crystal & case & method & remark & result \\
\hline
Im-3m Fe(100) on I4mm BaSrTi2O6(110) [perovskite (100)] & - & r2SCAN+rVV10 & - & shortest nearest-neighbour distance across the interface 1.92 Å; interfacial dipole energy -0.87 eV \\
Gd₃Si₅ on Si(100), with La segregation & - & DFT (r2SCAN) & - & interfacial energy γ 0.56 J/m^2 \\
cubic LaRu₂(110)/cubic AlP(110) & - & r2SCAN+rVV10 & - & shortest nearest-neighbour distance across the interface 2.21 Å; interfacial dipole energy -1.47 eV \\
a-Ga₀.₆Er₀.₄O₁.₀₉N₀.₂₇/4H-SiC heterojunction & - & r2SCAN with hybrid band edges & a learned potential made the glass; this method failed a lab check: barrier for electrons; 4f levels left out & conduction band offset Ec(Ga₀.₆Er₀.₄O₁.₀₉N₀.₂₇) − Ec(4H-SiC) -0.617 eV \\
W on GaSb(100) & - & r2SCAN with HSE06 band edges & this method failed a lab check: a barrier's change between two contacts on one III–V crystal; this method failed a lab check: a barrier's change between two nitrides or other such compounds on Si or Ge & Schottky barrier height for electrons 0.38 eV; Schottky barrier height for holes 0.16 eV \\
Au on ZnTe(110) & - & DFT (r2SCAN) & - & interfacial energy γ 0.69 J/m^2 \\
crystalline Zr₃Mg/a-HfSiO₄ stack, interfacial oxygen 7 nm⁻² & - & DFT (r2SCAN) & a learned potential made the glass; this method failed its lab check & effective workfunction Φ_eff 3.817 eV \\
P63/mmc RhTe(10-10) on Ibam Ba2ZnAs2(010) & - & r2SCAN+rVV10 & this method failed a lab check: work of separation & W_sep 0.66 J/m^2 \\
Bi_Ge or Bi_Si at the SiO₂/Si₀.₅Ge₀.₅(001) interface & 0.81×10¹⁴ per cm² & DFT (r2SCAN) & an idealized interface; this method failed its lab check & interfacial segregation energy relative to bulk Si₀.₅Ge₀.₅ 0.05 eV \\
CuZn on ZnO(101̄0) & - & DFT (r2SCAN) & - & interfacial energy γ 1.01 J/m^2 \\
monolayer ZrS₂ contacted by IrO₂(110) & - & r2SCAN+rVV10 & - & Wad (unrelaxed) 0.389 J/m^2; interface distance d 2.264 Å; contact work function 6.039 eV; change in E_vac after adding the 2D layer -0.135 eV \\
chalcopyrite MgGeAs₂(100)/orthorhombic AlInN₂(100) [wurtzite (11-20)] heterostructure & - & r2SCAN+rVV10 with HSE06 band edges & - & valence band offset Ev(MgGeAs₂) − Ev(AlInN₂) 1.95 eV; conduction band offset Ec(MgGeAs₂) − Ec(AlInN₂) 0.95 eV \\
amorphous Hf2Nb2O9 on 4H-SiC & - & dielectric-dependent PBE0 & a learned potential made the glass & calculated insulator band gap 5.486 eV \\
a-Hf₀.₆La₀.₄O₁.₁N₀.₄₇/GaN heterojunction & - & dielectric-dependent PBE0 & a learned potential made the glass & calculated insulator band gap 4.051 eV \\
In(101) on Sr2TiO4(001) (K2NiF4 structure) & - & r2SCAN+rVV10 & this method failed a lab check: a work of adhesion's change between two substrates & W_sep 0.74 J/m^2; adhesion energy Wad (capped at twice the metal's surface energy) 0.74 J/m^2; wetting angle 65 ° \\
hexagonal CaIn₂P₂(101̄2)/orthorhombic MoO₃(100) heterostructure & - & r2SCAN+rVV10 with HSE06 band edges & - & valence band offset Ev(CaIn₂P₂) − Ev(MoO₃) 3.34 eV; conduction band offset Ec(CaIn₂P₂) − Ec(MoO₃) 1.28 eV \\
tetragonal CuGaSe₂(101)/hexagonal InN(112̄0) & - & r2SCAN+rVV10 & - & W_sep 1.10 J/m^2; shortest nearest-neighbour distance across the interface 1.88 Å; interfacial dipole energy 0.13 eV \\
N-doped TiSi(010)/Si(110) interface (N on Si site) & 1.59×10¹⁴ per cm² & DFT (r2SCAN) & another sort of site lies lower; a nearly equal site gives another shift; the contact is strongly strained; an idealized interface; this method failed its lab check & interstitial site energy in the bulk-like region of TiSi, referenced to the main interfacial site 1.15 eV; energy change on moving the impurity from the main interface site to the Si site in the bulk of TiSi 1.60 eV \\
Te substituting for Si at the C54-TiSi₂(311)/Si(111) interface & 0.43×10¹⁴ per cm² & DFT (r2SCAN) & the contact is strongly strained; an idealized interface; this method failed its lab check & energy change on moving the impurity from bulk silicon to the interface -1.93 eV; difference in dopant formation energy, interface minus bulk C54-TiSi₂ -0.69 eV \\
monolayer HfSe2 on Os(0001) & - & r2SCAN+rVV10 & - & Wad (unrelaxed) 1.260 J/m^2; interface distance d 2.439 Å; contact work function 5.460 eV; change in E_vac after adding the 2D layer -0.654 eV \\
Au(111) on BaO-ended BaSnO3(001) (cubic perovskite structure) & - & r2SCAN+rVV10 with HSE06 band edges & - & Schottky barrier height for electrons 1.06 eV \\
molybdenum disilicide-structured WSi₂(001) with an Ag(001) overlayer & - & r2SCAN+rVV10 & - & W_sep 2.32 J/m^2; adhesion energy Wad (capped at twice the metal's surface energy) 2.32 J/m^2; wetting angle 38 °; interface spacing 2.01 Å \\
Zr₂Rh on SiGe(110) & - & DFT (r2SCAN) & - & interfacial energy γ -0.52 J/m^2 \\
Zr₆FeAl₂ on Si(100) & - & r2SCAN with HSE06 band edges & this method failed its lab check & Schottky barrier height for electrons 0.19 eV; Schottky barrier height for holes 0.93 eV \\